DFT results

## Hf4CrN5 [I4/m], -3% biaxial strain in the (001) plane
DFT-PBEsol results
(001) out-of-plane strain: 1.079 %

## L10 AuCu [P4/mmm, no. 123], -1% isotropic strain within the (001) plane
DFT-PBEsol results
(001) out-of-plane strain: 1.502 %

## Pt₃Ni₃GeSi₂ [I4̄m2, no. 119], +0.75% isotropic strain within the (001) plane
DFT-PBEsol results
(001) out-of-plane strain: -0.963 %

## Sr₂TiNbO₆ [I4/m, no. 87], -3% isotropic strain within the (001) plane
DFT-PBEsol results
(001) out-of-plane strain: 2.198 %

## KNbO3 [P4mm], +0.75% biaxial strain in the (001) plane
DFT (LDA) results
(001) out-of-plane strain: -0.560 %

## VTiTaC3 [I4mm], -0.8% biaxial strain in the (001) plane
DFT-PBEsol results
(001) out-of-plane strain: 0.311 %

## YSc₂GaN₄ [P4/mmm, no. 123], +1.5% isotropic strain within the (001) plane
DFT-PBE results
(001) out-of-plane strain: -0.994 %

## InAlP₂ [P4̄m2, no. 115], +1.6% isotropic strain within the (001) plane
DFT-PBE results
(001) out-of-plane strain: -1.690 %

## NiFe [P4mm, no. 99], -1% isotropic strain within the (001) plane
DFT-PBE results
(001) out-of-plane strain: 1.023 %

## MnFeNi₆ [P4/mmm, no. 123], -1% isotropic strain within the (001) plane
DFT-PBEsol results
(001) out-of-plane strain: 1.090 %

## NbP [I41md], +0.5% biaxial strain in the (001) plane
DFT-PBEsol results
(001) out-of-plane strain: -0.412 %

## Ca2ScVO6 [I4/m], +2% biaxial strain in the (001) plane
DFT-PBE results
(001) out-of-plane strain: -1.229 %

## paramelaconite (Cu₄O₃), +1.2% isotropic strain within the (001) plane
DFT (LDA) results
(001) out-of-plane strain: -1.321 %

## Pb₂SSe [P4/mmm, no. 123], +2.4% isotropic strain within the (001) plane
DFT-PBE results
(001) out-of-plane strain: -0.592 %

## WO₃ [P4/nmm, no. 129], +0.8% isotropic strain within the (001) plane
DFT (LDA) results
(001) out-of-plane strain: -0.561 %

## Pb₄SSeTe₂ [Pmm2, no. 25], +1.6% isotropic strain within the (001) plane
DFT-PBE results
(001) out-of-plane strain: -1.133 %